AgBiMgCl6 (space group #163) was studied in r²SCAN+rVV10, where its electrons per atom (filled shells, Ag 4d) equals 9.9, its band centre from the valence band top (filled shells, Ag 4d) equals -1.40 eV, its electrons per atom (filled shells, Bi 6s) equals 2.0, its band centre from the valence band top (filled shells, Bi 6s) equals -9.32 eV, its electrons per atom (filled shells, Bi 6p) equals 1.8 and its electrons per atom (filled shells, Cl 3p) equals 5.6.
Within DFT-r2SCAN, Y5ZrIn6 (space group C2/m) is found to have an electrons per atom (filled shells, Y 4d) of 2.1, a band centre from the Fermi level (filled shells, Y 4d) of -1.85 eV, an electrons per atom (filled shells, Zr 4d) of 3.0, a band centre from the Fermi level (filled shells, Zr 4d) of -1.56 eV, an electrons per atom (filled shells, In 5s) of 1.1 and a band centre from the Fermi level (filled shells, In 5s) of -5.82 eV.
ScPd6Sn (space group #123) was studied in DFT-r2SCAN, where its electrons per atom (filled shells, Sc 3d) equals 1.7, its band centre from the Fermi level (filled shells, Sc 3d) equals -2.66 eV, its electrons per atom (filled shells, Pd 4d) equals 9.4, its band centre from the Fermi level (filled shells, Pd 4d) equals -2.79 eV, its electrons per atom (filled shells, Sn 5s) equals 1.4 and its band centre from the Fermi level (filled shells, Sn 5s) equals -7.64 eV.
ScAgGaSn (space group #47) was studied in DFT-r2SCAN, where its electrons per atom (filled shells, Ga 4p) equals 2.3, its band centre from the Fermi level (filled shells, Ga 4p) equals -3.29 eV, its electrons per atom (filled shells, Sn 5s) equals 1.4, its band centre from the Fermi level (filled shells, Sn 5s) equals -7.72 eV, its electrons per atom (filled shells, Sn 5p) equals 2.8 and its band centre from the Fermi level (filled shells, Sn 5p) equals -3.40 eV.
La2RuIn8 (space group #123) was studied in DFT-r2SCAN, where its electrons per atom (filled shells, La 5d) equals 2.5, its band centre from the Fermi level (filled shells, La 5d) equals -2.13 eV, its electrons per atom (filled shells, La 4f) equals 0.1, its band centre from the Fermi level (filled shells, La 4f) equals -1.24 eV, its electrons per atom (filled shells, Ru 4d) equals 7.6 and its band centre from the Fermi level (filled shells, Ru 4d) equals -1.68 eV.
Within DFT-r2SCAN, Sc5ZrIn2 (space group #55) is found to have an electrons per atom (filled shells, Sc 3d) of 1.8, a band centre from the Fermi level (filled shells, Sc 3d) of -1.18 eV, an electrons per atom (filled shells, Zr 4d) of 3.1, a band centre from the Fermi level (filled shells, Zr 4d) of -1.43 eV, an electrons per atom (filled shells, In 5s) of 1.2 and a band centre from the Fermi level (filled shells, In 5s) of -6.02 eV.
Within DFT-r2SCAN, Ba2Pd4In3Sb (space group #115) is found to have an electrons per atom (filled shells, Ba 5p) of 6.0, a band centre from the Fermi level (filled shells, Ba 5p) of -13.62 eV, an electrons per atom (filled shells, Pd 4d) of 9.4, a band centre from the Fermi level (filled shells, Pd 4d) of -2.95 eV, an electrons per atom (filled shells, In 5s) of 1.4 and a band centre from the Fermi level (filled shells, In 5s) of -5.49 eV.
Within DFT-r2SCAN, LaAu5Ge2 (space group #71) is found to have an electrons per atom (filled shells, La 5d) of 2.0, a band centre from the Fermi level (filled shells, La 5d) of -2.90 eV, an electrons per atom (filled shells, La 4f) of 0.2, a band centre from the Fermi level (filled shells, La 4f) of -2.07 eV, an electrons per atom (filled shells, Au 5d) of 9.6 and a band centre from the Fermi level (filled shells, Au 5d) of -4.83 eV.
K8Cr4UO18(NO3)2 (space group P-1) was studied in DFT-r2SCAN, where its electrons per atom (filled shells, K 3p) equals 6.0, its band centre from the valence band top (filled shells, K 3p) equals -11.15 eV, its electrons per atom (filled shells, Cr 3d) equals 3.9, its band centre from the valence band top (filled shells, Cr 3d) equals -3.67 eV, its electrons per atom (filled shells, U 6d) equals 1.7 and its band centre from the valence band top (filled shells, U 6d) equals -3.28 eV.
Within DFT-r2SCAN, Li10Zn3Ge4O16 (space group #1) is found to have an electrons per atom (filled shells, Zn 3d) of 9.9, a band centre from the valence band top (filled shells, Zn 3d) of -3.86 eV, an electrons per atom (filled shells, Ge 4s) of 0.5, a band centre from the valence band top (filled shells, Ge 4s) of -6.48 eV, an electrons per atom (filled shells, Ge 4p) of 1.0 and a band centre from the valence band top (filled shells, Ge 4p) of -3.52 eV.
Ti2Fe2CoRhGa2 (space group #115) was studied in DFT-r2SCAN, where its electrons per atom (filled shells, Ti 3d) equals 2.9, its band centre from the Fermi level (filled shells, Ti 3d) equals -2.65 eV, its electrons per atom (filled shells, Fe 3d) equals 7.0, its band centre from the Fermi level (filled shells, Fe 3d) equals -1.75 eV, its electrons per atom (filled shells, Co 3d) equals 7.9 and its band centre from the Fermi level (filled shells, Co 3d) equals -2.30 eV.
Pd2PtZn5 (space group I4/mmm) was studied in DFT-r2SCAN, where its electrons per atom (filled shells, Pd 4d) equals 9.5, its band centre from the Fermi level (filled shells, Pd 4d) equals -3.27 eV, its electrons per atom (filled shells, Pt 5d) equals 9.4, its band centre from the Fermi level (filled shells, Pt 5d) equals -3.60 eV, its electrons per atom (filled shells, Zn 3d) equals 10 and its band centre from the Fermi level (filled shells, Zn 3d) equals -7.65 eV.
Within r²SCAN+U, La2CoMnO6 (space group #14) is found to have an electrons per atom (filled shells, Mn 3d) of 4.8, a band centre from the valence band top (filled shells, Mn 3d) of -4.24 eV, an electrons per atom (filled shells, O 2p) of 4.9 and a band centre from the valence band top (filled shells, O 2p) of -2.93 eV.
Within DFT-r2SCAN, YAu3Ga3 (space group #11) is found to have an electrons per atom (filled shells, Y 4d) of 2.2, a band centre from the Fermi level (filled shells, Y 4d) of -2.80 eV, an electrons per atom (filled shells, Au 5d) of 9.5, a band centre from the Fermi level (filled shells, Au 5d) of -5.19 eV, an electrons per atom (filled shells, Ga 4s) of 1.2 and a band centre from the Fermi level (filled shells, Ga 4s) of -6.53 eV.
Within DFT-r2SCAN, ZrPt3Si2 (space group #12) is found to have an electrons per atom (filled shells, Zr 4d) of 3.0, a band centre from the Fermi level (filled shells, Zr 4d) of -2.93 eV, an electrons per atom (filled shells, Pt 5d) of 9.0, a band centre from the Fermi level (filled shells, Pt 5d) of -4.54 eV, an electrons per atom (filled shells, Si 3p) of 2.9 and a band centre from the Fermi level (filled shells, Si 3p) of -4.90 eV.
PbHg3Br8 (space group C2/m) was studied in r²SCAN+rVV10, where its electrons per atom (filled shells, Pb 6s) equals 2.0, its band centre from the valence band top (filled shells, Pb 6s) equals -6.48 eV, its electrons per atom (filled shells, Pb 6p) equals 1.4, its electrons per atom (filled shells, Hg 5d) equals 10, its band centre from the valence band top (filled shells, Hg 5d) equals -6.04 eV and its electrons per atom (filled shells, Br 4p) equals 5.5.
Within DFT-r2SCAN, LaTaRh2Sb2 (space group #31) is found to have an electrons per atom (filled shells, Rh 4d) of 8.4, a band centre from the valence band top (filled shells, Rh 4d) of -2.90 eV, an electrons per atom (filled shells, Sb 5s) of 1.5, a band centre from the valence band top (filled shells, Sb 5s) of -9.91 eV, an electrons per atom (filled shells, Sb 5p) of 3.6 and a band centre from the valence band top (filled shells, Sb 5p) of -3.24 eV.
C4H5ON2Br (space group #2) was studied in r²SCAN+rVV10, where its electrons per atom (filled shells, N 2p) equals 3.8, its band centre from the valence band top (filled shells, N 2p) equals -4.60 eV, its electrons per atom (filled shells, Br 4p) equals 5.0 and its band centre from the valence band top (filled shells, Br 4p) equals -2.92 eV.
CaLa2TiO6 (space group #148) was studied in DFT-r2SCAN, where its electrons per atom (filled shells, La 5d) equals 1.2, its band centre from the valence band top (filled shells, La 5d) equals -2.21 eV, its electrons per atom (filled shells, La 4f) equals 0.2, its band centre from the valence band top (filled shells, La 4f) equals -1.36 eV, its electrons per atom (filled shells, Ti 3d) equals 1.9 and its band centre from the valence band top (filled shells, Ti 3d) equals -2.74 eV.
Within DFT-r2SCAN, Cu6Sn5 (space group C2/c) is found to have an electrons per atom (filled shells, Cu 3d) of 9.7, a band centre from the Fermi level (filled shells, Cu 3d) of -3.64 eV, an electrons per atom (filled shells, Sn 5s) of 1.6, a band centre from the Fermi level (filled shells, Sn 5s) of -7.42 eV, an electrons per atom (filled shells, Sn 5p) of 2.9 and a band centre from the Fermi level (filled shells, Sn 5p) of -3.56 eV.
Within DFT-r2SCAN, MnPd14Ge (space group #38) is found to have an electrons per atom (filled shells, Mn 3d) of 5.4, a band centre from the Fermi level (filled shells, Mn 3d) of -2.98 eV, an electrons per atom (filled shells, Pd 4d) of 9.3, a band centre from the Fermi level (filled shells, Pd 4d) of -2.54 eV, an electrons per atom (filled shells, Ge 4s) of 1.4 and a band centre from the Fermi level (filled shells, Ge 4s) of -9.20 eV.
Within DFT-r2SCAN, YSc2Mg (space group #99) is found to have an electrons per atom (filled shells, Y 4d) of 2.3, a band centre from the Fermi level (filled shells, Y 4d) of -1.04 eV, an electrons per atom (filled shells, Sc 3d) of 1.9 and a band centre from the Fermi level (filled shells, Sc 3d) of -0.88 eV.
Within DFT-r2SCAN, ScPtSi3 (space group Cmmm) is found to have an electrons per atom (filled shells, Sc 3d) of 1.9, a band centre from the Fermi level (filled shells, Sc 3d) of -2.20 eV, an electrons per atom (filled shells, Pt 5d) of 8.9, a band centre from the Fermi level (filled shells, Pt 5d) of -5.44 eV, an electrons per atom (filled shells, Si 3p) of 2.9 and a band centre from the Fermi level (filled shells, Si 3p) of -4.44 eV.
Within DFT-r2SCAN, ordered Hf1.5Ti0.5N (space group #38) is found to have an electrons per atom (filled shells, Hf 5d) of 2.8, a band centre from the Fermi level (filled shells, Hf 5d) of -2.42 eV, an electrons per atom (filled shells, Ti 3d) of 2.7, a band centre from the Fermi level (filled shells, Ti 3d) of -2.00 eV, an electrons per atom (filled shells, N 2p) of 4.1 and a band centre from the Fermi level (filled shells, N 2p) of -5.33 eV.